Relaxed structures from a DFT study of interstitial O at the Σ5 (310)[001] symmetric tilt grain boundary in diamond-cubic Si

They can include metastable forms and reference structures, such as a clean host or a free molecule. Learned potentials proposed many of the starting structures, and made any amorphous part.

A periodic cell (OSi144), relaxed in r2SCAN:
145
Lattice="5.4442 8.6081 0 -5.4442 8.6081 0 0 0 31.271" pbc="T T T"
Si -0.762 3.454 0.367
Si -0.763 12.06 0.367
Si -2.568 10.51 0.892
Si 2.877 10.512 0.889
Si -1.772 5.496 0.969
Si -1.771 14.102 0.969
Si -0.347 7.275 1.675
Si -0.346 15.879 1.677
Si 1.036 3.052 1.872
Si 1.035 11.66 1.871
Si -1.655 9.063 2.54
Si 3.793 9.065 2.534
Si 2.311 4.804 2.723
Si 2.309 13.413 2.722
Si 0.991 6.552 3.487
Si 0.986 15.157 3.495
Si -0.293 2.112 3.551
Si -0.295 10.721 3.551
Si -1.692 3.876 4.344
Si -3.051 8.248 4.3
Si 2.399 8.251 4.291
Si -1.694 12.484 4.35
Si -0.353 5.634 5.188
Si -0.355 14.24 5.203
Si -4.388 9.923 5.273
Si 1.059 9.919 5.266
Si -1.713 7.349 6.045
Si 3.732 7.361 6.045
Si -3.043 11.665 6.096
Si 2.402 11.662 6.088
Si 1.019 4.79 6.908
Si -0.335 9.045 6.942
Si 1.023 13.384 6.919
Si 5.112 9.052 6.957
Si -3.062 6.485 7.789
Si 2.374 6.505 7.781
Si -1.673 10.791 7.795
Si 3.757 10.797 7.799
Si -0.336 3.935 8.634
Si -4.409 8.192 8.671
Si 1.004 8.197 8.676
Si -0.327 12.528 8.653
Si -1.719 5.626 9.542
Si -3.039 9.925 9.499
Si 2.369 9.933 9.496
Si -1.704 14.246 9.504
Si 1.054 3.057 10.307
Si -0.368 7.352 10.401
Si 1.03 11.667 10.377
Si -0.329 15.943 10.382
Si 2.387 4.759 11.231
Si 3.751 9.075 11.184
Si -1.698 9.113 11.257
Si 2.385 13.355 11.305
Si -0.34 2.234 11.984
Si 0.981 6.426 12.09
Si -0.325 10.859 12.116
Si 1.003 15.073 12.13
Si 2.361 8.139 12.827
Si -3.113 8.221 12.914
Si -1.663 3.884 13.034
Si -1.707 12.599 13.01
Si -4.495 9.948 13.688
Si 1.114 9.863 13.707
Si -0.346 5.648 13.898
Si -0.344 14.317 13.926
Si -1.755 7.399 14.635
Si 3.671 7.474 14.635
Si -2.861 11.337 14.642
Si 2.886 11.068 14.703
Si 4.661 9.515 15.235
O -1.611 10.441 15.189
Si -0.488 9.259 15.32
Si 0.619 5.3 16.037
Si 0.68 13.794 16.006
Si -2.982 6.767 16.529
Si 2.499 6.764 16.537
Si 1.557 3.264 16.649
Si 1.719 11.761 16.608
Si 0.237 1.4 17.319
Si 0.407 9.917 17.393
Si -1.146 5.666 17.547
Si -1.113 14.199 17.505
Si -3.881 8.224 18.171
Si 1.672 8.163 18.267
Si -2.387 12.441 18.338
Si -2.379 3.866 18.367
Si -1.052 10.689 19.101
Si -1.07 2.114 19.151
Si 0.242 6.536 19.223
Si 0.215 15.157 19.185
Si -2.467 9.009 19.933
Si 1.641 4.761 19.998
Si 3.017 9.011 20.007
Si 1.614 13.392 19.985
Si 0.292 3.017 20.845
Si 0.273 11.627 20.822
Si -1.129 7.343 20.922
Si 4.345 7.333 20.943
Si -2.476 5.599 21.735
Si 2.978 5.599 21.745
Si -3.793 9.905 21.699
Si 1.633 9.916 21.71
Si -1.091 3.872 22.555
Si -5.164 8.211 22.615
Si 0.252 8.221 22.606
Si -1.087 12.476 22.556
Si 1.603 6.473 23.442
Si -2.444 10.775 23.443
Si 2.995 10.78 23.446
Si -3.828 6.465 23.453
Si 0.256 4.728 24.286
Si -1.092 9.073 24.336
Si 4.354 9.072 24.326
Si 0.26 13.332 24.287
Si 2.972 7.344 25.144
Si 1.641 3.035 25.181
Si -2.467 7.341 25.154
Si 1.645 11.643 25.19
Si 0.283 1.318 26.043
Si -1.124 5.601 25.974
Si 0.286 9.925 26.047
Si -1.129 14.21 25.966
Si -2.467 3.933 26.942
Si -3.822 8.168 26.891
Si 1.626 8.168 26.891
Si -2.469 12.54 26.937
Si -1.056 2.238 27.747
Si 0.227 6.405 27.689
Si -1.058 10.846 27.747
Si 0.222 15.014 27.685
Si -2.381 9.101 28.515
Si 3.066 9.1 28.515
Si 1.587 4.75 28.7
Si 1.584 13.36 28.7
Si -1.104 7.35 29.365
Si 4.34 7.348 29.366
Si 0.276 2.964 29.563
Si 0.275 11.572 29.562
Si -2.946 6.202 30.345
Si 2.498 6.201 30.347
Si -3.742 9.795 30.27
Si 1.703 9.796 30.268
Si -4.75 7.752 30.871
Si 0.693 7.754 30.869

A periodic cell (OSi144), relaxed in r2SCAN:
145
Lattice="5.4442 8.6081 0 -5.4442 8.6081 0 0 0 31.271" pbc="T T T"
Si -0.729 3.437 0.372
Si -0.731 12.048 0.365
Si -2.535 10.498 0.895
Si 2.909 10.497 0.896
Si -1.734 5.48 0.978
Si -1.738 14.089 0.974
Si -0.312 7.261 1.68
Si -0.315 15.868 1.677
Si 1.066 3.036 1.876
Si 1.067 11.652 1.865
Si 3.82 9.047 2.539
Si -1.623 9.05 2.538
Si 2.336 4.791 2.722
Si 2.339 13.399 2.725
Si 1.017 6.538 3.494
Si -0.267 10.714 3.539
Si 1.016 15.145 3.49
Si -0.27 2.097 3.551
Si -1.668 3.86 4.35
Si -3.024 8.237 4.293
Si 2.425 8.235 4.298
Si -1.671 12.469 4.344
Si -0.333 5.622 5.192
Si 1.086 9.917 5.248
Si -0.334 14.228 5.186
Si -4.367 9.903 5.268
Si -1.694 7.342 6.043
Si 3.756 7.338 6.053
Si -3.03 11.649 6.082
Si 2.425 11.649 6.094
Si 1.039 4.771 6.907
Si -0.312 9.05 6.912
Si 1.035 13.376 6.9
Si 5.134 9.033 6.955
Si -3.061 6.48 7.777
Si 2.395 6.475 7.79
Si -1.67 10.775 7.779
Si 3.787 10.778 7.802
Si -0.314 3.921 8.636
Si 1.041 8.206 8.622
Si -0.332 12.519 8.613
Si -4.41 8.179 8.686
Si -1.71 5.616 9.511
Si -3.033 9.916 9.495
Si 2.415 9.909 9.505
Si -1.699 14.211 9.535
Si 1.069 3.046 10.32
Si -0.362 7.379 10.298
Si 1.034 11.639 10.294
Si -0.347 15.932 10.401
Si -1.685 9.097 11.24
Si 2.354 13.32 11.23
Si 2.406 4.719 11.292
Si 3.759 9.073 11.261
Si -0.281 2.233 12.037
Si 0.983 6.472 11.958
Si -0.287 10.857 12.051
Si 0.993 15.023 12.11
Si 2.314 8.14 12.893
Si -3.114 8.159 12.879
Si -1.722 3.873 12.959
Si -1.651 12.51 13.08
Si -0.44 5.716 13.644
Si -4.385 9.92 13.737
Si 1.058 9.914 13.729
Si -0.321 14.286 13.944
O 0.67 5.024 14.644
Si -1.736 7.462 14.632
Si 3.68 7.439 14.666
Si -2.545 11.057 14.749
Si 2.913 11.06 14.702
Si -0.726 9.505 15.245
Si 4.713 9.496 15.242
Si 0.753 13.79 16.015
Si 0.897 5.093 16.268
Si -2.879 6.725 16.537
Si 2.621 6.736 16.647
Si 1.762 11.749 16.619
Si 1.839 3.035 16.767
Si 0.344 9.961 17.328
Si 0.323 1.308 17.351
Si -1.043 5.58 17.536
Si -0.996 14.173 17.572
Si -3.795 8.145 18.211
Si 1.655 8.191 18.234
Si -2.316 3.821 18.383
Si -2.24 12.406 18.462
Si -0.993 2.076 19.161
Si 0.295 6.516 19.224
Si -0.938 10.655 19.197
Si 0.32 15.102 19.251
Si 1.703 4.749 20.025
Si -2.396 8.979 19.966
Si 3.042 9.001 19.991
Si 1.707 13.339 20.035
Si 0.354 2.995 20.86
Si -1.064 7.306 20.944
Si 4.383 7.316 20.939
Si 0.378 11.586 20.896
Si -3.735 9.881 21.717
Si -2.4 5.566 21.774
Si 3.038 5.58 21.771
Si 1.723 9.876 21.758
Si -1.019 3.84 22.584
Si -5.124 8.193 22.621
Si 0.319 8.187 22.626
Si -1.027 12.453 22.581
Si -3.781 6.445 23.463
Si 1.665 6.445 23.47
Si -2.388 10.751 23.461
Si 3.071 10.751 23.485
Si 0.319 4.701 24.311
Si -1.036 9.046 24.346
Si 0.315 13.312 24.309
Si 4.42 9.044 24.356
Si 1.7 3.008 25.203
Si -2.419 7.321 25.164
Si 3.028 7.322 25.168
Si 1.699 11.622 25.208
Si -1.077 5.58 25.984
Si -1.076 14.187 25.986
Si 0.343 1.294 26.067
Si 0.337 9.903 26.059
Si -3.767 8.144 26.909
Si 1.674 8.148 26.906
Si -2.418 3.915 26.958
Si -2.417 12.52 26.955
Si 0.271 6.387 27.699
Si 0.272 14.994 27.701
Si -1.009 2.218 27.759
Si -1.009 10.824 27.756
Si -2.332 9.082 28.53
Si 3.11 9.084 28.528
Si 1.63 4.732 28.71
Si 1.631 13.34 28.714
Si -1.06 7.329 29.377
Si 4.383 7.331 29.375
Si 0.317 2.948 29.572
Si 0.317 11.555 29.569
Si -3.702 9.779 30.275
Si 1.741 9.779 30.276
Si -2.906 6.186 30.356
Si 2.538 6.187 30.352
Si -4.711 7.738 30.877
Si 0.734 7.737 30.878

A periodic cell (OSi144), relaxed in r2SCAN:
145
Lattice="5.4442 8.6081 0 -5.4442 8.6081 0 0 0 31.271" pbc="T T T"
Si -0.712 3.433 0.374
Si -0.713 12.038 0.38
Si -2.517 10.487 0.902
Si 2.928 10.492 0.897
Si -1.721 5.474 0.979
Si -1.72 14.081 0.98
Si -0.294 7.25 1.687
Si -0.293 15.86 1.685
Si 1.09 3.035 1.877
Si 1.09 11.641 1.881
Si -1.595 9.045 2.55
Si 3.849 9.049 2.54
Si 2.365 4.784 2.735
Si 2.366 13.391 2.734
Si 1.047 6.534 3.501
Si 1.05 15.144 3.498
Si -0.234 2.095 3.556
Si -0.235 10.702 3.562
Si -2.984 8.23 4.309
Si 2.456 8.239 4.294
Si -1.63 3.859 4.355
Si -1.63 12.47 4.355
Si -0.293 5.617 5.207
Si -0.292 14.229 5.199
Si -4.318 9.91 5.271
Si 1.123 9.906 5.279
Si 3.798 7.354 6.038
Si -1.647 7.34 6.065
Si -2.975 11.65 6.099
Si 2.47 11.648 6.1
Si -0.259 0.432 6.949
Si 1.09 4.77 6.92
Si 1.093 13.381 6.911
Si -0.263 9.035 6.964
Si -3.001 6.478 7.807
Si 2.44 6.499 7.767
Si -1.606 10.786 7.803
Si 3.841 10.782 7.801
Si -0.254 12.531 8.637
Si -0.255 3.914 8.655
Si -4.352 8.195 8.679
Si 1.087 8.184 8.695
Si -1.636 5.613 9.543
Si -2.973 9.921 9.507
Si 2.476 9.911 9.504
Si -1.632 14.257 9.48
Si 1.132 3.048 10.347
Si 1.138 11.658 10.319
Si -0.294 7.338 10.418
Si -0.281 15.957 10.392
Si 2.477 4.775 11.209
Si -2.961 4.709 11.293
Si -1.616 9.118 11.253
Si 3.814 9.09 11.263
Si -0.214 10.87 12.039
Si -0.219 2.232 12.078
Si 1.045 6.405 12.116
Si 1.127 15.069 12.058
Si -3.026 8.172 12.881
Si 2.355 8.158 12.886
Si -1.449 12.704 12.884
Si -1.6 3.875 13.076
Si 1.063 9.906 13.744
Si -4.414 9.814 13.776
Si -0.274 5.637 13.948
Si -0.186 14.402 13.875
O -2.299 12.289 14.23
Si 3.688 7.423 14.645
Si -1.71 7.41 14.654
Si 2.912 11.037 14.729
Si -2.671 10.867 14.965
Si -0.718 9.45 15.275
Si 4.671 9.45 15.277
Si 0.726 5.098 16.039
Si 0.725 13.776 15.991
Si -2.915 6.708 16.544
Si 2.519 6.67 16.538
Si 1.728 11.734 16.62
Si 1.621 3.03 16.804
Si 0.322 9.938 17.343
Si 0.206 1.267 17.407
Si -1.077 5.547 17.53
Si -1.081 14.138 17.506
Si -3.851 8.125 18.216
Si 1.619 8.136 18.195
Si -2.367 3.807 18.389
Si -2.355 12.403 18.425
Si -1.09 2.044 19.199
Si 0.249 6.492 19.211
Si -1.026 10.65 19.161
Si 0.233 15.071 19.211
Si 1.649 4.74 20.035
Si 2.969 8.948 19.991
Si -2.45 8.961 19.964
Si 1.639 13.328 20.02
Si 0.303 2.973 20.862
Si -1.107 7.292 20.931
Si 4.337 7.288 20.934
Si 0.306 11.569 20.87
Si -3.779 9.864 21.718
Si 1.651 9.851 21.742
Si -2.451 5.552 21.757
Si 2.993 5.558 21.777
Si -1.067 3.827 22.579
Si -5.161 8.169 22.612
Si 0.267 8.164 22.628
Si -1.068 12.433 22.58
Si -3.813 6.428 23.46
Si 1.626 6.431 23.474
Si -2.424 10.731 23.462
Si 3.023 10.729 23.463
Si 0.282 4.683 24.309
Si 4.384 9.028 24.344
Si 0.286 13.292 24.304
Si -1.072 9.029 24.353
Si 1.671 2.994 25.203
Si -2.449 7.301 25.166
Si 3.001 7.305 25.167
Si 1.673 11.603 25.203
Si -1.099 5.565 25.989
Si -1.096 14.173 25.985
Si 0.316 1.275 26.059
Si 0.315 9.886 26.059
Si -3.789 8.131 26.91
Si 1.658 8.134 26.909
Si -2.435 3.894 26.956
Si -2.434 12.503 26.952
Si 0.26 6.37 27.702
Si 0.258 14.976 27.703
Si -1.02 2.203 27.76
Si -1.021 10.812 27.761
Si -2.341 9.066 28.527
Si 3.102 9.067 28.529
Si 1.625 4.72 28.713
Si 1.623 13.326 28.715
Si -1.062 7.319 29.38
Si 4.38 7.319 29.379
Si 0.319 2.932 29.572
Si 0.316 11.54 29.575
Si -3.695 9.768 30.283
Si 1.747 9.768 30.283
Si -2.904 6.172 30.358
Si 2.54 6.171 30.359
Si -4.706 7.726 30.878
Si 0.739 7.726 30.881
